Relaxed structures from a DFT study of CHCHCCHCH2CHC adsorbed on Pt(111)

They can include metastable forms and reference structures, such as a clean host or a free molecule. Learned potentials proposed many of the starting structures, and made any amorphous part.

A slab (C7H6Pt76), relaxed in rev-vdW-DF2 with the first 38 atoms held:
89
Lattice="12.1874 0 0 -6.0937 10.5546 0 0 0 25" pbc="T T F"
Pt 0 0 6
Pt 4.811 0.555 6
Pt 9.622 1.111 6
Pt 2.245 1.667 6
Pt 7.056 2.222 6
Pt -0.321 2.777 6
Pt 4.49 3.333 6
Pt 9.301 3.889 6
Pt 1.924 4.444 6
Pt 6.735 5 6
Pt -0.641 5.555 6
Pt 4.169 6.111 6
Pt -3.207 6.666 6
Pt 1.604 7.222 6
Pt 6.414 7.777 6
Pt -0.962 8.333 6
Pt 3.849 8.888 6
Pt -3.528 9.444 6
Pt 1.283 9.999 6
Pt 3.207 0.37 8.283
Pt 8.018 0.926 8.283
Pt 0.641 1.481 8.283
Pt 5.452 2.037 8.283
Pt 10.263 2.592 8.283
Pt 2.886 3.148 8.283
Pt 7.697 3.703 8.283
Pt 0.321 4.259 8.283
Pt 5.132 4.814 8.283
Pt -2.245 5.37 8.283
Pt 2.566 5.925 8.283
Pt 7.377 6.481 8.283
Pt 0 7.036 8.283
Pt 4.811 7.592 8.283
Pt -2.566 8.147 8.283
Pt 2.245 8.703 8.283
Pt -5.132 9.258 8.283
Pt -0.321 9.814 8.283
Pt 4.49 10.369 8.283
Pt 6.423 0.772 10.527
Pt 11.242 1.28 10.517
Pt 3.854 1.872 10.524
Pt 8.683 2.426 10.529
Pt 1.287 2.952 10.529
Pt 3.532 4.642 10.523
Pt -1.921 9.634 10.548
Pt 2.895 10.182 10.523
Pt 1.629 0.144 10.575
Pt 6.122 3.564 10.56
Pt -1.259 4.095 10.573
Pt 8.359 5.221 10.616
Pt 0.958 5.752 10.561
Pt 5.781 6.3 10.562
Pt -1.604 6.841 10.599
Pt 3.157 7.407 10.58
Pt -4.151 7.948 10.597
Pt 0.624 8.528 10.553
Pt 5.457 9.031 10.591
Pt -0.013 0.042 12.843
Pt 4.832 0.675 12.821
Pt 9.644 1.097 12.83
Pt 2.254 1.687 12.849
Pt 7.079 2.246 12.832
Pt -0.295 2.712 12.843
Pt 4.488 3.353 12.836
Pt 9.354 3.808 12.841
Pt 1.983 4.391 12.815
Pt 4.114 6.119 12.819
Pt -0.908 8.533 12.817
Pt 1.319 10.085 12.819
Pt 6.694 4.929 12.945
Pt -0.543 5.4 12.941
Pt 6.307 7.903 12.91
Pt 3.757 8.898 12.857
Pt -3.55 9.539 12.949
Pt -3.037 6.578 12.997
Pt 1.535 7.217 13.019
C 7.415 6.435 13.979
C 0.098 6.581 14.45
C -2.196 7.766 14.416
C -0.819 7.665 14.828
C 6.921 7.335 14.947
C -3.128 8.803 14.894
H 0.687 6.125 15.261
H 6.029 7.038 15.51
H -2.622 9.608 15.453
C -4.382 8.35 15.638
H -0.489 8.338 15.634
H -4.987 9.235 15.889
H -4.061 7.908 16.607

A slab (C7H6Pt76), relaxed in rev-vdW-DF2 with the first 38 atoms held:
89
Lattice="12.1874 0 0 -6.0937 10.5546 0 0 0 25" pbc="T T F"
Pt 0 0 6
Pt 4.811 0.555 6
Pt 9.622 1.111 6
Pt 2.245 1.667 6
Pt 7.056 2.222 6
Pt -0.321 2.777 6
Pt 4.49 3.333 6
Pt 9.301 3.889 6
Pt 1.924 4.444 6
Pt 6.735 5 6
Pt -0.641 5.555 6
Pt 4.169 6.111 6
Pt -3.207 6.666 6
Pt 1.604 7.222 6
Pt 6.414 7.777 6
Pt -0.962 8.333 6
Pt 3.849 8.888 6
Pt -3.528 9.444 6
Pt 1.283 9.999 6
Pt 3.207 0.37 8.283
Pt 8.018 0.926 8.283
Pt 0.641 1.481 8.283
Pt 5.452 2.037 8.283
Pt 10.263 2.592 8.283
Pt 2.886 3.148 8.283
Pt 7.697 3.703 8.283
Pt 0.321 4.259 8.283
Pt 5.132 4.814 8.283
Pt -2.245 5.37 8.283
Pt 2.566 5.925 8.283
Pt 7.377 6.481 8.283
Pt 0 7.036 8.283
Pt 4.811 7.592 8.283
Pt -2.566 8.147 8.283
Pt 2.245 8.703 8.283
Pt -5.132 9.258 8.283
Pt -0.321 9.814 8.283
Pt 4.49 10.369 8.283
Pt 1.611 0.191 10.528
Pt 6.42 0.719 10.531
Pt 11.226 1.289 10.526
Pt 8.647 2.399 10.529
Pt -1.299 4.071 10.531
Pt -1.619 6.843 10.523
Pt -1.912 9.62 10.522
Pt 2.896 10.158 10.527
Pt 3.863 1.872 10.578
Pt 1.289 2.986 10.591
Pt 6.078 3.515 10.557
Pt 3.53 4.627 10.58
Pt 8.293 5.176 10.568
Pt 0.97 5.736 10.571
Pt 5.759 6.294 10.592
Pt 3.218 7.373 10.59
Pt -4.197 7.955 10.563
Pt 0.666 8.478 10.563
Pt 5.469 9.047 10.579
Pt -0.005 0.03 12.829
Pt 4.824 0.519 12.839
Pt 9.594 1.108 12.823
Pt 2.244 1.583 12.846
Pt 7.054 2.191 12.829
Pt -0.395 2.741 12.837
Pt 9.274 3.869 12.832
Pt -0.689 5.536 12.809
Pt -3.196 6.656 12.83
Pt -0.968 8.32 12.83
Pt 3.858 8.947 12.83
Pt -3.483 9.438 12.815
Pt 1.277 10.01 12.837
Pt 1.839 4.267 12.918
Pt 6.753 4.963 12.934
Pt 4.264 6.167 12.936
Pt 4.481 3.242 12.959
Pt 1.545 7.287 12.956
Pt 6.486 7.864 13.018
C 2.56 5.947 13.974
C 5.396 5.311 14.494
C 4.723 4.05 14.889
C 6.459 7.473 14.944
C 2.301 4.97 14.958
H 5.402 3.37 15.43
C 5.953 6.285 15.404
H 1.367 5.056 15.526
C 3.402 4.192 15.648
H 6.869 8.218 15.634
H 3.022 3.189 15.899
H 5.97 6.056 16.479
H 3.612 4.696 16.616

A slab (C7H6Pt76), relaxed in rev-vdW-DF2 with the first 38 atoms held:
89
Lattice="12.1874 0 0 -6.0937 10.5546 0 0 0 25" pbc="T T F"
Pt 0 0 6
Pt 4.811 0.555 6
Pt 9.622 1.111 6
Pt 2.245 1.667 6
Pt 7.056 2.222 6
Pt -0.321 2.777 6
Pt 4.49 3.333 6
Pt 9.301 3.889 6
Pt 1.924 4.444 6
Pt 6.735 5 6
Pt -0.641 5.555 6
Pt 4.169 6.111 6
Pt -3.207 6.666 6
Pt 1.604 7.222 6
Pt 6.414 7.777 6
Pt -0.962 8.333 6
Pt 3.849 8.888 6
Pt -3.528 9.444 6
Pt 1.283 9.999 6
Pt 3.207 0.37 8.283
Pt 8.018 0.926 8.283
Pt 0.641 1.481 8.283
Pt 5.452 2.037 8.283
Pt 10.263 2.592 8.283
Pt 2.886 3.148 8.283
Pt 7.697 3.703 8.283
Pt 0.321 4.259 8.283
Pt 5.132 4.814 8.283
Pt -2.245 5.37 8.283
Pt 2.566 5.925 8.283
Pt 7.377 6.481 8.283
Pt 0 7.036 8.283
Pt 4.811 7.592 8.283
Pt -2.566 8.147 8.283
Pt 2.245 8.703 8.283
Pt -5.132 9.258 8.283
Pt -0.321 9.814 8.283
Pt 4.49 10.369 8.283
Pt 1.569 0.183 10.531
Pt 3.842 1.851 10.538
Pt 1.26 2.968 10.522
Pt -1.285 4.079 10.522
Pt 8.341 5.182 10.528
Pt 0.977 5.76 10.525
Pt 5.758 6.292 10.527
Pt -1.599 6.873 10.522
Pt -4.185 7.965 10.514
Pt 6.406 0.743 10.571
Pt 11.17 1.29 10.61
Pt 8.667 2.385 10.597
Pt 6.107 3.504 10.555
Pt 3.551 4.593 10.569
Pt 3.21 7.428 10.611
Pt 0.658 8.559 10.601
Pt 5.414 9.087 10.57
Pt -1.926 9.65 10.555
Pt 2.87 10.194 10.628
Pt 2.187 1.71 12.789
Pt 7.12 2.363 12.846
Pt -0.313 2.852 12.831
Pt 9.34 3.984 12.835
Pt 1.913 4.453 12.826
Pt 6.738 5.05 12.827
Pt -0.666 5.575 12.822
Pt 4.16 6.015 12.847
Pt -3.225 6.68 12.832
Pt 6.405 7.736 12.804
Pt -1.027 8.303 12.846
Pt -3.56 9.374 12.829
Pt 4.622 0.496 12.894
Pt 1.515 7.181 12.856
Pt -5.942 10.544 12.879
Pt 4.489 3.274 12.993
Pt 3.737 8.713 12.97
Pt 1.084 10.01 12.97
Pt 9.657 1.184 13.119
C 4.675 10.292 13.953
C 7.326 0.87 14.421
C 4.923 1.775 14.422
C 6.324 1.824 14.827
C 8.669 0.909 15.007
C 4.158 9.519 15.01
H 4.163 1.872 15.213
H 4.791 8.797 15.534
H 8.863 1.825 15.588
H 6.591 2.5 15.654
C 3.031 10.188 15.744
H 2.179 9.504 15.889
H 3.399 10.467 16.748

A slab (C7H6Pt76), relaxed in rev-vdW-DF2 with the first 38 atoms held:
89
Lattice="12.1874 0 0 -6.0937 10.5546 0 0 0 25" pbc="T T F"
Pt 0 0 6
Pt 4.811 0.555 6
Pt 9.622 1.111 6
Pt 2.245 1.667 6
Pt 7.056 2.222 6
Pt -0.321 2.777 6
Pt 4.49 3.333 6
Pt 9.301 3.889 6
Pt 1.924 4.444 6
Pt 6.735 5 6
Pt -0.641 5.555 6
Pt 4.169 6.111 6
Pt -3.207 6.666 6
Pt 1.604 7.222 6
Pt 6.414 7.777 6
Pt -0.962 8.333 6
Pt 3.849 8.888 6
Pt -3.528 9.444 6
Pt 1.283 9.999 6
Pt 3.207 0.37 8.283
Pt 8.018 0.926 8.283
Pt 0.641 1.481 8.283
Pt 5.452 2.037 8.283
Pt 10.263 2.592 8.283
Pt 2.886 3.148 8.283
Pt 7.697 3.703 8.283
Pt 0.321 4.259 8.283
Pt 5.132 4.814 8.283
Pt -2.245 5.37 8.283
Pt 2.566 5.925 8.283
Pt 7.377 6.481 8.283
Pt 0 7.036 8.283
Pt 4.811 7.592 8.283
Pt -2.566 8.147 8.283
Pt 2.245 8.703 8.283
Pt -5.132 9.258 8.283
Pt -0.321 9.814 8.283
Pt 4.49 10.369 8.283
Pt 1.6 0.166 10.546
Pt 3.852 1.848 10.514
Pt 6.079 3.521 10.514
Pt 8.331 5.173 10.521
Pt -1.592 6.828 10.54
Pt -4.167 7.952 10.524
Pt -1.916 9.614 10.531
Pt 6.421 0.714 10.562
Pt 11.23 1.278 10.582
Pt 8.658 2.385 10.554
Pt 1.259 2.956 10.557
Pt -1.27 4.036 10.572
Pt 3.518 4.656 10.561
Pt 0.964 5.766 10.573
Pt 5.755 6.304 10.558
Pt 3.226 7.429 10.598
Pt 0.662 8.519 10.585
Pt 5.444 9.086 10.604
Pt 2.894 10.169 10.569
Pt 4.806 0.543 12.847
Pt 9.444 1.254 12.841
Pt 2.32 1.659 12.802
Pt 6.949 2.29 12.828
Pt 4.462 3.322 12.829
Pt 9.236 3.95 12.834
Pt 1.885 4.372 12.829
Pt 6.716 5.01 12.838
Pt -0.687 5.472 12.844
Pt -3.196 6.653 12.828
Pt 6.506 7.764 12.837
Pt -0.981 8.31 12.836
Pt -3.457 9.408 12.845
Pt 1.503 7.141 12.923
Pt 1.206 10.012 12.95
Pt -5.919 10.538 12.948
Pt -0.362 2.69 13.023
Pt 4.192 6.053 12.967
Pt 4 8.983 13.011
C 3.269 7.432 14.025
C 3.419 10.321 14.43
C -0.491 1.143 14.458
C 10.296 0.898 14.84
C 2.043 10.039 14.896
C 2.24 7.457 14.992
H 0.21 1.392 15.269
H 7.692 0.334 15.439
H 9.883 1.53 15.641
H 2.056 6.542 15.566
C 1.8 8.74 15.66
H 0.728 8.666 15.898
H 2.332 8.809 16.635
